GeSiTe₃ (C2), temperature: 600, bands: hse06, carriers: electrons, doping: 19 / strained cells' stresses (r2SCAN+rVV10) / longitudinal elastic modulus (AMSET input) 30 GPa
CuAu3Ga2Al2Te8 (P-4), temperature: 900, bands: hse06, carriers: holes, doping: 19 / strained cells' stresses (r2SCAN) / longitudinal elastic modulus (AMSET input) 84 GPa
LiZr3Co3SnBi2 (P3m1), temperature: 900, bands: hse06, carriers: holes, doping: 19 / strained cells' stresses (r2SCAN+rVV10) / longitudinal elastic modulus (AMSET input) 234 GPa
Ba₂AuBi (Fm3̄m) / strained cells' stresses (r2SCAN+rVV10) / longitudinal elastic modulus (AMSET input) 58 GPa
stannite Cu2ZnGeS4 (I-42m) / strained cells' stresses (r2SCAN) / longitudinal elastic modulus (AMSET input) 133 GPa
ordered PbAs₀.₂₅P₀.₇₅ (P3̄), temperature: 600, bands: hse06, carriers: holes, doping: 19 / strained cells' stresses (r2SCAN+rVV10) / longitudinal elastic modulus (AMSET input) 47 GPa
tetraindium triselenide (In₄Se₃) (Pnnm), temperature: 600, bands: hse06, carriers: electrons, doping: 19 / strained cells' stresses (r2SCAN+rVV10) / longitudinal elastic modulus (AMSET input) 58 GPa
K4Sn2Sb2BrCl (R3m), temperature: 600, bands: hse06, carriers: electrons, doping: 19 / strained cells' stresses (r2SCAN+rVV10) / longitudinal elastic modulus (AMSET input) 42 GPa
Au₃TaTe₄ (P4̄3m), temperature: 900, bands: hse06, carriers: electrons, doping: 19 / strained cells' stresses (r2SCAN+rVV10) / longitudinal elastic modulus (AMSET input) 56 GPa
LiMg2InSb4 (Pc), temperature: 600, bands: hse06, carriers: holes, doping: 19 / strained cells' stresses (r2SCAN) / longitudinal elastic modulus (AMSET input) 58 GPa
Cs₂NaPt₃IrTe₆ (R3̄m), temperature: 300, bands: hse06, carriers: holes, doping: 19 / strained cells' stresses (r2SCAN+rVV10) / longitudinal elastic modulus (AMSET input) 61 GPa
Y3InTe6 (Cmc21), temperature: 900, bands: hse06, carriers: holes, doping: 19 / strained cells' stresses (r2SCAN) / longitudinal elastic modulus (AMSET input) 70 GPa